* AlAu$_{4}$ in P2$_{1}$3, cubic, (001) face, 6.9 Å film: DFT-r2SCAN (remark: doubtful) density of states within about 0.2 eV of the Fermi energy 0.326 states/eV per atom
* PdNi2Sn4 in C2/m, (001) surface, 15.2 Å film: r²SCAN+rVV10 density of states within about 0.2 eV of the Fermi energy 0.532 states/eV per atom
* Y2Al3Si2 in C2/m, (100) surface, 9.9 Å film: DFT-HSE06 density of states within about 0.2 eV of the Fermi energy 0.465 states/eV per atom
* AlB2-type Zn$_{2}$Sc, (11$\bar{2}$0) face, 4.3 Å film: DFT-PBEsol density of states within about 0.2 eV of the Fermi energy 1.217 states/eV per atom
* Zn$_{6}$TiZr$_{5}$ in Cmmm, orthorhombic, (010) face, 20.7 Å film: DFT (LDA) density of states within about 0.2 eV of the Fermi energy 0.619 states/eV per atom
* WMg$_{3}$N$_{3}$ in Cmcm, orthorhombic, (001) face, 11.1 Å film: vdW-DF-cx density of states within about 0.2 eV of the Fermi energy 0.187 states/eV per atom
* Ta4NiP in P4/mcc, (101) surface, 5.7 Å film: DFT-HSE06 density of states within about 0.2 eV of the Fermi energy 0.676 states/eV per atom
* Al$_{3}$Ag$_{4}$ in R$\bar{3}$m, rhombohedral, (11$\bar{2}$0) face, 4.3 Å film: DFT (LDA) density of states within about 0.2 eV of the Fermi energy 0.390 states/eV per atom
* AlCa$_{2}$Sr in P4/mmm, tetragonal, (110) face, 8.0 Å film: DFT-HSE06 density of states within about 0.2 eV of the Fermi energy 0.645 states/eV per atom
* Zr2Ta2Rh in I4/mmm: vdW-DF-C09 density of states within about 0.2 eV of the Fermi energy 0.984 states/eV per atom
* La3Au2Si4 in C2/m, (110) surface, 7.9 Å film: DFT (LDA) density of states within about 0.2 eV of the Fermi energy 0.432 states/eV per atom
* GaCoGe in P4/nmm, tetragonal, (100) face, 7.8 Å film: DFT (LDA) density of states within about 0.2 eV of the Fermi energy 0.607 states/eV per atom, maximum atom-resolved spin moment 0.002 μB
* Zr3Ta2C5 in C2/m, (100) surface, 4.7 Å film: r²SCAN+SOC density of states within about 0.2 eV of the Fermi energy 0.895 states/eV per atom
* LaCaS$_{2}$ in P4/mmm, tetragonal, (110) face, 8.6 Å film: DFT-r2SCAN (remark: doubtful) density of states within about 0.2 eV of the Fermi energy 0.330 states/eV per atom
* InMgCa in Pnma, orthorhombic, (001) face, 17.5 Å film: r²SCAN+SOC density of states within about 0.2 eV of the Fermi energy 0.694 states/eV per atom
* Pd$_{2}$YbSi, thin film exposing the (010) face, about 10 Å thick: DFT-PBEsol (remark: doubtful: the average over energy may be far from the value at the Fermi level itself, and can even change the other way) density of states within about 0.2 eV of the Fermi energy 2.773 states/eV per atom
* AuScY$_{2}$ in Imm2, orthorhombic, (010) face, 5.1 Å film: MS-B86bl density of states within about 0.2 eV of the Fermi energy 1.944 states/eV per atom
* Zr2TaFe, (110) film, about 9 Å thick: HSEsol density of states within about 0.2 eV of the Fermi energy 0.530 states/eV per atom, spin polarization near the Fermi level -14.93 %
* Al$_{2}$GaC in P6$_{3}$/mmc, hexagonal, (10$\bar{1}$0) face, 7.9 Å film: DFT-r2SCAN density of states within about 0.2 eV of the Fermi energy 0.102 states/eV per atom
* Ba2SrReO6 in C2/m: DFT-r2SCAN density of states within about 0.2 eV of the Fermi energy 0.557 states/eV per atom
* InNi$_{3}$ in Pm$\bar{3}$m, cubic, (311) face, 4.4 Å film: HISS density of states within about 0.2 eV of the Fermi energy 0.336 states/eV per atom, spin polarization near the Fermi level -3.77 %, maximum atom-resolved spin moment 0.976 μB
* SnNiSc in F$\bar{4}$3m, cubic: DFT-r2SCAN density of states within about 0.2 eV of the Fermi energy 0.981 states/eV per atom, mean carrier speed at the Fermi energy 3.134 10⁵ m/s
* CeNi2Si2 in I4/mmm, (100) surface, 8.0 Å film: DFT-r2SCAN density of states within about 0.2 eV of the Fermi energy 0.841 states/eV per atom, spin polarization near the Fermi level 15.03 %, maximum atom-resolved spin moment 0.999 μB
* ZrHfCN in I$\bar{4}$m2, tetragonal: DFT-r2SCAN density of states within about 0.2 eV of the Fermi energy 0.220 states/eV per atom